DFT results

| Compound | System | Method | Remark | Result |
|---|---|---|---|---|
| cleavage of the Si–Si bond in the Si cluster model Si(OH)3-SiH3 by HF in water | 2 extra explicit H2O, [etchant] = 1 M, associative pathway | LC-ωPBE-D3(BJ)/SMD//B3LYP-D4 | this method missed its lab check | Gibbs free energy of association of the separated reactants into the reactant complex at 25 °C 20.9 kJ mol⁻¹; ΔG(separated reactants → TS1) for Si-F formation with 2 H transfers at 25 °C 60.5 kJ mol⁻¹; free energy of the adduct intermediate relative to the isolated reactants at 25 °C 54.2 kJ mol⁻¹; ΔG(25 °C) for separated reactants → TS2 (2 H transfers accompanying Si–Si cleavage) 105.2 kJ mol⁻¹; G_rel of the product complex (25 °C, reference: infinitely separated reactants) -103.8 kJ mol⁻¹ |
| Si-H bond oxidation by H2O2 in water (SiGe cluster model Si(GeH3)2(SiH3)-H) | 3 extra explicit H2O, [etchant] = 1 M, multistep oxidation pathway | ωB97M-V/C-PCM//B3LYP-D4 | this method missed its lab check | Gibbs free energy of association of the separated reactants into the reactant complex at 25 °C 46.4 kJ mol⁻¹; free energy of the adduct intermediate relative to the isolated reactants at 25 °C 110.6 kJ mol⁻¹; Gibbs free energy change from the free reactants to the second transition state (H–O bond forms as the Si–H and O–O bonds break) at 25 °C 145.9 kJ mol⁻¹; G_rel of the product complex (25 °C, reference: infinitely separated reactants) -377.2 kJ mol⁻¹ |